Computed values

PET-MAD-S 1.6 (machine-learned potential) predicts that the (100) surface plane of Cu₂AlBSe₄ in I4̄, no. 82 (8.1 Å film) (remark: doubtful: the cells may differ in a second way, such as a distortion that only some of them made, so their differences needn't come from the stated change) has a surface energy of 0.87 J/m². DFT-PBEsol predicts that the (101) surface of CaLaCo4As4 in P4/mmm (14.8 Å film) has a surface energy of 1.20 J/m². HISS gives the (100) surface plane of V₃Ga₂ in P4/mbm, no. 127 (13.0 Å film) (remark: doubtful: it includes the strain energy of another functional's geometry) a surface energy of 2.71 J/m². DFT-PBEsol predicts that the (110) surface of Ir3PtGa4 in P4/mmm (6.2 Å film) has a surface energy of 1.74 J/m².